First-principles data

Formula, Functional, Remark, Result
SiI2(ads) on Ti5Si3(0001) with Si/Ti termination, rev-vdW-DF2, "the program warned about an electronic state; some starts fell apart, so it may be short-lived", shortest adsorbate-to-substrate I–Ti bond distance 2.85 Å; shortest adsorbate-to-substrate Si–Ti bond distance 2.42 Å; internal I-Si bond length of the adsorbate 2.63 Å
TiI4(ads) on TiN(100) with N/Ti termination, rev-vdW-DF2, "an adsorbed state has a lower form, perhaps behind a barrier", shortest adsorbate-to-substrate I–Ti bond distance 3.03 Å; d_max(Ti-I) within the adsorbate 2.69 Å